DFT results

SnBe2GeP4 (I-4) by r²SCAN with spin-orbit coupling -> valley splitting at the valence band maximum (r2SCAN) 0.000 meV
Cd4TeSe3 (I-42m) by r²SCAN with spin-orbit coupling -> valley splitting at the valence band maximum (r2SCAN) 0.000 meV